Calculated properties

| Compound | Space group | Functional | Lowest optical-branch frequency at the BZ center (negative for an imaginary mode) [cm⁻¹] |
|---|---|---|---|
| HgMg4S4Te | Cm, #8 | MACE-MPA-0 (machine-learned potential) | 31.01 |